r²SCAN predicts that Lu3N2 in P-3m1 has a phonon-limited resistivity at 300 K of 26.3 μΩ cm.